DFT results

Compound; Symmetry; System; Theory; Remark; Result
orthorhombic BaAgZn₂Ga; Imm2; under 3 GPa pressure; PET-OMAD-S (machine-learned potential); -; lowest zone-centre optic mode frequency (negative when imaginary) 47.83 cm⁻¹
tetragonal ScAl₄Sb₅; I4̄; -; DFT (r2SCAN); without LO-TO splitting; ω_max(Γ) 303 cm⁻¹
MgSm3Y2; P4/mmm; -; DFT-PBEsol; -; "crystal density 5.762 g/cm3; nearest-neighbor distance averaged over all atoms 3.483 angstrom; lattice constant a 3.552 angstrom; unit cell dimension c 14.91 angstrom; average of the 12 shortest interatomic distances from the Sm site 3.541 angstrom"
trigonal MgGeSnS₃; P3m1; -; DFT (r2SCAN); -; mean atomic volume 20.8 A^3/atom